Computed values

LaYGa2Si2 (P-3m1); PBEsol; single-crystal elastic constant C33 91.80 GPa; single-crystal elastic constant C44 76.38 GPa; intraband plasma frequency ω_p (isotropic average) 2.905 eV; intraband plasma frequency ω_p (E ∥ ab) 3.108 eV; Drude ħω_p (c-axis component) 2.447 eV; ⟨ρλ⟩ (orientational average) 33.85 10⁻¹⁶ Ω m²
Be5Zr (P6/mmm); r2SCAN; single-crystal elastic constant C33 278.9 GPa; single-crystal elastic constant C44 168.9 GPa; Poisson's ratio ν_H in the Hill approximation 0.154; longitudinal sound speed in the polycrystalline material 8.851 km s⁻¹; speed of sound (shear waves, polycrystal) 5.659 km s⁻¹; Debye characteristic temperature from elastic data 848.0 K